DFT results

Compound; Space group; Case; Theory; Mean nearest-neighbour (NN) spacing [angstrom]; avg. NN distance at the Cu site (12 neighbors) [angstrom]
CuAg4In3; P-6m2, no. 187; on the lattice of AuAg4In3; r²SCAN; 2.875; 2.874